Simulation summary

Formula  Space group  Functional  Result
orthorhombic calcium zirconium sulfide  Pnma  DFT-r2SCAN  computed E_g (direct) 1.61 eV
Mg2Si2As3P  C2  DFT-HSE06  computed E_g (direct) 1.83 eV; computed E_g (with SOC) 1.80 eV
tetragonal BaK2O7Pa2  I4/mmm  DFT-HSE06  computed E_g (direct) 5.03 eV; computed E_g (with SOC) 4.56 eV; computed E_g^dir (with SOC) 4.56 eV
monoclinic Cl3IW  C2/m  r2SCAN+U+rVV10  computed E_g (direct) 1.23 eV; computed E_g (with SOC) 1.20 eV
Li2Nb4O11  C2/m  DFT-HSE06  computed E_g (direct) 4.19 eV; computed E_g (with SOC) 4.19 eV
tetragonal FrNa2NbSe4  I-42m  DFT-HSE06  computed E_g (direct) 2.56 eV; computed E_g (with SOC) 2.48 eV; computed E_g^dir (with SOC) 2.48 eV
cubic IrO6Ra2Y  Fm-3m  DFT-HSE06  computed E_g (direct) 1.15 eV
C6H8FeN10O2S2  C2/c  DFT-HSE06  computed E_g (direct) 0.84 eV
monoclinic C4Cl4O2S  C2/c  r2SCAN+rVV10  computed E_g (direct) 2.29 eV
triclinic C20H18Cl4N8Pd2  P-1  DFT-HSE06  computed E_g (direct) 3.96 eV; computed E_g (with SOC) 3.86 eV
orthorhombic CsPdRbS2  Imm2  DFT-HSE06  computed E_g (direct) 2.74 eV; computed E_g (with SOC) 2.20 eV
tetragonal PbRa4Se5  I4  r2SCAN+rVV10  computed E_g (direct) 2.79 eV; computed E_g (with SOC) 2.33 eV
tetragonal As2BaSn  I-42d  DFT-HSE06  computed E_g (direct) 0.91 eV; computed E_g (with SOC) 0.87 eV; computed E_g^dir (with SOC) 0.90 eV
orthorhombic Bi2Cs2LiLu  Ibam  DFT-HSE06  computed E_g (direct) 1.67 eV; computed E_g (with SOC) 1.25 eV; computed E_g^dir (with SOC) 1.50 eV
orthorhombic CeF2I2O6  Pna21  DFT-r2SCAN  computed E_g (direct) 1.61 eV; computed E_g (with SOC) 1.46 eV
CoNbSn half-Heusler  -  DFT-HSE06  computed E_g (direct) 1.69 eV; computed E_g (with SOC) 1.41 eV; computed E_g^dir (with SOC) 1.53 eV
AgGa(SeO4)2  C2/m  DFT-HSE06  computed E_g (direct) 3.38 eV; computed E_g (with SOC) 3.17 eV
BaSnBr6  C2/m  r2SCAN+rVV10  computed E_g (direct) 1.16 eV; computed E_g (with SOC) 1.17 eV
CrPa(PO4)2  C2/m  r2SCAN+U  computed E_g (direct) 1.01 eV; computed E_g (with SOC) 0.84 eV
CsLi2CeCl6  R-3  DFT-HSE06  computed E_g (direct) 4.85 eV
rhombohedral CsO8S2Tl  R-3  DFT-HSE06  computed E_g (direct) 4.42 eV; computed E_g (with SOC) 4.32 eV; computed E_g^dir (with SOC) 4.42 eV
triclinic Cu3GaO14V4  P1  DFT-HSE06  computed E_g (direct) 0.45 eV
La7BBr12  R-3  DFT-HSE06  computed E_g (direct) 0.44 eV
triclinic Ag2BiF8K  P-1  DFT-HSE06  computed E_g (direct) 2.80 eV; computed E_g (with SOC) 2.67 eV
tetragonal BeHg3S4  I-42m  GW (G0W0@r2SCAN)  computed E_g (direct) 1.46 eV; quasiparticle weight at the valence band maximum 0.74; Z(CBM) 0.77; computed E_g (with SOC) 1.44 eV; computed E_g^dir (with SOC) 1.44 eV
BaSrCaSeO6  F-43m  DFT-HSE06  computed E_g (direct) 4.47 eV; computed E_g (with SOC) 4.46 eV
monoclinic C8H20Br2CoN4O4  P21/c  DFT-HSE06  computed E_g (direct) 4.07 eV
orthorhombic LaMgNO  Pmc21  DFT-HSE06  computed E_g (direct) 2.11 eV; computed E_g (with SOC) 1.98 eV
rhombohedral B6Ba2O12Pb  R-3  DFT-HSE06  computed E_g (direct) 5.55 eV; computed E_g (with SOC) 4.96 eV; computed E_g^dir (with SOC) 5.15 eV
monoclinic C13H13ClO5  C2  DFT-HSE06  computed E_g (direct) 3.99 eV; computed E_g (with SOC) 3.99 eV
orthorhombic CrCuS3Sr  Cmcm  DFT-r2SCAN  computed E_g (direct) 0.66 eV
tetragonal AgF6PdPt  P42nm  DFT-HSE06  computed E_g (direct) 1.25 eV